First-principles data

r2SCAN meta-GGA predicts that the (102) surface of rhodium sesquioxide(II) has a γ_surf of 1.9 J m-2.
r2SCAN meta-GGA predicts that the (331) surface of CoRhP (F-43m) (no spin) has a γ_surf of 2.0 J m-2.
r2SCAN meta-GGA gives TbScSe2(01-15) surface (#166) a γ_surf of 0.7 J m-2.
r²SCAN+rVV10 gives Bi2Mo3Te3(101) surface (#11) a γ_surf of 0.3 J m-2.